Computed values

According to HSE06 on r2SCAN geometries, a Zn atom (bonded to 4 O; 2.98 Å from the defect) at interstitial H (charge -1; as H on metal; nearest metals In at 1.8 Å, Ga at 2.3 Å, Ga at 2.7 Å, Zn at 2.8 Å and Zn at 3.0 Å) in amorphous In-Ga-Zn oxide (In:Ga:Zn = 4:2:3) (remark: such values missed their lab check; a learned potential made the glass; usually not the lowest form at this charge) has a quadrupole coupling C_Q of ⁶⁷Zn of 28.1 MHz.
At the r2SCAN meta-GGA level, a Ti atom (bonded to 5 N at 1.98 to 2.12 Å; in the electrode's outer plane against the amorphous SiO2) in a stack of HfO₂/SiO₂ (both amorphous) between (001)-oriented TiN electrodes with O added at an areal density of 1.7 nm⁻² (remark: one small model of the interface) shows a Bader charge of Ti (ground state) of 1.88 e.